Computed values

With r2SCAN, we obtain for ZnGaON in Pmc21 an elastic stiffness C44 of 62.2 GPa, an elastic stiffness C55 of 62.8 GPa and an elastic stiffness C66 of 68.0 GPa.